DFT results

harmonic transition-state theory on r2SCAN+rVV10//rev-vdW-DF2 gives HCOOH* → HCO* + OH* on CH₂CHCH₂/Ir(211) (CH₂CHCH₂ precoverage = 1.8 nm⁻²) (supercell area of 1.09 nm²) (remark: the same calculation in rev-vdW-DF2 missed its lab check on clean surfaces' barriers) a log10 k_fwd (s⁻¹) at 200 °C of 7.2, a log10 k_fwd (s⁻¹) at 300 °C of 8.1, a log10 k_fwd (s⁻¹) at 400 °C of 8.7 and a log10 of the backward rate constant in site⁻¹ s⁻¹ at 300 °C and unit coverages of 0.4. harmonic transition-state theory on r2SCAN+rVV10//rev-vdW-DF2 gives N-N bond scission in adsorbed N₂ to give 2 N* on Rh(100) (remark: the same calculation in rev-vdW-DF2 missed its lab check on barriers) a log10 k_fwd (s⁻¹) at 200 °C of -2.2, a log10 k_fwd (s⁻¹) at 300 °C of 0.5, a log10 k_fwd (s⁻¹) at 400 °C of 2.4, a log10 of the backward rate constant in site⁻¹ s⁻¹ at 300 °C and unit coverages of -4.5 and a log10 of the reaction probability per gas-surface collision at 300 °C of -8.2.